Computed values

With r2SCAN+rVV10 with HSE06 band edges, we obtain for rock-salt LiF(100)/orthorhombic PbBi₂S₄(001) a VBM of the film relative to the substrate of -3.45 eV and a CBM of the film relative to the substrate of 7.12 eV.
With r2SCAN+rVV10 with HSE06 band edges, we obtain for trigonal MgBr₂(0001)/cubic SrO(100) a VBM of the film relative to the substrate of -3.19 eV and a CBM of the film relative to the substrate of -2.51 eV.
Calculations on orthorhombic SrZrO₃(001)/mullite-type Bi₂Al₄O₉(100) with r2SCAN+rVV10 with HSE06 band edges yield a VBM of the film relative to the substrate of -0.267 eV and a CBM of the film relative to the substrate of 1.18 eV.
Calculations on Pm-3m SrTiO3(100) on F-43m AlAs(100), fit 2 with r2SCAN+rVV10 with HSE06 band edges yield a VBM of the film relative to the substrate of -2.86 eV and a CBM of the film relative to the substrate of -1.50 eV.
Calculations on Fm-3m CdF2(110) on Ia-3 Y2O3(110) with r2SCAN+rVV10 with HSE06 band edges yield a VBM of the film relative to the substrate of -2.13 eV and a CBM of the film relative to the substrate of -2.59 eV.
With r2SCAN+rVV10 with HSE06 band edges, we obtain for α-SnWO₄(010)/cubic GaP(110) a VBM of the film relative to the substrate of -0.362 eV and a CBM of the film relative to the substrate of -0.797 eV.
Calculations on trigonal HfS₂(0001)/rhombohedral In₆WO₁₂(0001) with r2SCAN+rVV10 with HSE06 band edges yield a VBM of the film relative to the substrate of 0.807 eV and a CBM of the film relative to the substrate of -1.07 eV.
Calculations on cubic KMgF₃(100)/tetragonal SnO(001) with r2SCAN+rVV10 with HSE06 band edges yield a VBM of the film relative to the substrate of -4.54 eV and a CBM of the film relative to the substrate of 5.02 eV.
With r2SCAN+rVV10 with HSE06 band edges, we obtain for cubic CaO(100)/rhombohedral RbHoSe₂(11-20) (remark: 4f levels left out) a VBM of the film relative to the substrate of -1.65 eV and a CBM of the film relative to the substrate of 1.09 eV.
Calculations on I4/mmm Ba4Sb2O(101) on R-3c Al2O3(01-12), fit 2 with r2SCAN+rVV10 with HSE06 band edges yield a VBM of the film relative to the substrate of 4.66 eV and a CBM of the film relative to the substrate of -2.58 eV.
Calculations on tetragonal PbTiO₃(100)/tetragonal BaTiO₃(100) with r2SCAN+rVV10 with HSE06 band edges yield a VBM of the film relative to the substrate of 0.867 eV and a CBM of the film relative to the substrate of 0.440 eV.
Calculations on Fm-3m CaS(100) on I-42d SiO2(110) with r2SCAN+rVV10 with HSE06 band edges yield a VBM of the film relative to the substrate of 3.19 eV and a CBM of the film relative to the substrate of -1.24 eV.